Computed values

Q: What does HSE06+SOC give for the junction between InAsSb (56.25% Sb) and InGaSb (81.25% In), strained to InP0.4375Sb0.5625 (001) (remark: a layer has next to no gap)?
A: The electron barrier from the first layer into the second is 0.386 eV, the hole barrier from the first layer into the second is -0.275 eV, the calculated first layer's gap is 0.021 eV and the calculated second layer's gap is 0.131 eV.

Q: What does HSE06+SOC give for the junction between SiGe (62.5% Ge) and Si, strained to Si0.5Ge0.5 (001)?
A: The electron barrier from the first layer into the second is -0.541 eV, the hole barrier from the first layer into the second is 0.398 eV, the calculated first layer's gap is 0.936 eV and the calculated second layer's gap is 0.793 eV.

Q: What does a dielectric-dependent hybrid+SOC give for the junction between La0.5Y0.5Al0.25Sc0.75O3 and BiScO3, strained to La0.5Y0.5Al0.25Sc0.75O3 (001) (remark: this method failed a lab check: barrier for electrons)?
A: The electron barrier from the first layer into the second is -1.823 eV.

Task: estimate the a dielectric-dependent hybrid+SOC result for the junction between BaTiO3 and K0.5Ag0.5NbO3, strained to K0.5Ag0.5NbO3 (001) (remark: this method failed a lab check: barrier for electrons).
Answer: electron barrier from the first layer into the second -0.419 eV

Q: What does HSE06+SOC give for the junction between SiGe (87.5% Ge) and GaPSb (12.5% Sb), strained to Si0.125Ge0.875 (110) (remark: this method failed a lab check: barrier for electrons)?
A: The electron barrier from the first layer into the second is 0.212 eV.

Q: What does HSE06+SOC give for GaAs/Hg0.25Zn0.0625Mg0.6875S on GaAs(110) (remark: this method failed a lab check: barrier for electrons)?
A: The electron barrier from the first layer into the second is -0.180 eV.

Task: estimate the HSE06+SOC result for the junction between In0.6875Ga0.3125As0.625P0.375 and InAsP (75% P), strained to InP (001).
Answer: electron barrier from the first layer into the second 0.121 eV, hole barrier from the first layer into the second 0.137 eV, calculated first layer's gap 0.836 eV and calculated second layer's gap 1.094 eV

Task: estimate the HSE06+SOC result for the junction between GaAsSb (56.25% Sb) and Al0.625Ga0.375As0.75Sb0.25, strained to InP (001).
Answer: electron barrier from the first layer into the second 0.329 eV, hole barrier from the first layer into the second 0.447 eV, calculated first layer's gap 0.693 eV and calculated second layer's gap 1.469 eV

Task: estimate the HSE06+SOC result for the junction between InPSb (43.75% Sb) and Cd0.125Mg0.875Se0.5625Te0.4375, strained to InAs (110) (remark: this method failed a lab check: barrier for electrons).
Answer: electron barrier from the first layer into the second 0.842 eV

Task: estimate the HSE06+SOC result for the junction between AlGaP (50% Al) and AlGaP (81.25% Al), strained to GaP (001).
Answer: electron barrier from the first layer into the second -0.186 eV, hole barrier from the first layer into the second 0.181 eV, calculated first layer's gap 2.213 eV and calculated second layer's gap 2.208 eV

Task: estimate the HSE06+SOC result for CdSe0.75Te0.25/MgS0.375Te0.625 on CdS0.4375Te0.5625(001).
Answer: electron barrier from the first layer into the second 1.394 eV, hole barrier from the first layer into the second 0.240 eV, calculated first layer's gap 1.176 eV and calculated second layer's gap 2.810 eV

Q: What does HSE06+SOC give for the junction between GaSb and In0.375Al0.625As0.5625Sb0.4375, strained to GaSb (001)?
A: The electron barrier from the first layer into the second is 0.025 eV, the hole barrier from the first layer into the second is 0.517 eV, the calculated first layer's gap is 0.589 eV and the calculated second layer's gap is 1.132 eV.